Formula  Case  Method  Remark  Ti 2p3/2 core-level shift with respect to the substrate line [eV]
bare TiN(100)  surface Ti atom (bonded to 5 N, and to Si of the adsorbate; level with the adsorbate-free surface's top heavy atom) beside the adsorbed product of the step SiH(NMe2)3 → SiH(NMe2)2* + NMe2*, coverage 0.86 per nm²  PBEsol ΔSCF on r²SCAN+rVV10 geometries  its lab check passed, but had no case like this; the program warned about the relaxation's electronic state; the product may have lower forms  -0.04